First-principles data

crystal  symmetry  case  functional  remark  result
Sr2SbSnP  P21/m  -  r2SCAN meta-GGA  -  volume 33.7 Å^3/atom
RbCuO  I4/mmm  -  DFT (PBEsol)  -  ΔHf -0.95 eV per atom
Au1 O2 Y1  R-3m  -  EV93  -  direction-averaged optical dielectric constant 5.146; onset of the high-absorption region (α ≥ 10/μm) 3.124 eV; reflectivity at 589 nm 18.04 %; RI at 589 nm 2.477; imaginary refractive index (589 nm) 0.000; RI at 193 nm 2.130
Mn2 Ta1 Ti4 V3  Amm2  uniaxial strain ε = +1% along [100]  r2SCAN meta-GGA  -  volume 14.6 Å^3/atom
A15 V3Au  -  under biaxial strain of -2.4% in the (001) plane  PBEsol+SOC  doubtful: the average over energy may be far from the value at the Fermi level itself, and can even change the other way  electronic DOS in a window of about ±0.2 eV centered on the Fermi energy 1.713 states/eV per atom
Ca1 O8 Se1 Zr2  Cmmm  -  MACE-MPA-0 (machine-learned potential)  -  bulk modulus 159 GPa
Rb2CdZnF6  Fm-3m  -  DFT (PBEsol)  -  ΔHf -2.50 eV per atom
In2 N7 Sc4 Y1  R3m  -  PET-MAD-S 1.6+D3(BJ) (machine-learned potential)  -  ΔHf -1.60 eV per atom
Sr2SiO4  P21/m  -  AM05  -  volume 14.8 Å^3/atom
Hf2 Ir2 Y1  Fmmm  -  r2SCAN meta-GGA  -  cell parameter a 6.287 Å; b 6.292 Å; unit cell dimension c 10.95 Å; density 12.74 g/cm^3; average nearest-neighbor distance ⟨dNN⟩ 2.755 Å; average distance between Hf and its 4 nearest neighbours 2.668 Å
Hf1 Mg5  P2/m  -  DFT (PBEsol)  -  electronic DOS in a window of about ±0.4 eV centered on the Fermi energy 0.642 states/eV per atom
Bi1 O1 P1 Sr4  I4mm  -  LAK  -  calculated electronic band gap 1.38 eV
Ba1 Sr1 Te2  R3m  -  r2SCAN meta-GGA  -  εs 10.7
Al1 Lu1 N4 Sc2  R3m  -  HSE06 hybrid DFT  -  calculated electronic band gap 1.18 eV
Be1 Se1 Te2 Zn2  P3m1  -  DFT (PBEsol)  -  elastic tensor component C13 33.04 GPa; elastic tensor component C33 116.3 GPa; elastic tensor component C44 25.45 GPa; isotropic Poisson ratio (VRH) 0.284; isotropic aggregate VP 4.234 km/s; polycrystalline transverse sound velocity 2.326 km/s
Be1 Hg1 S2  R3m  -  HSE06 hybrid DFT  -  calculated electronic band gap 1.90 eV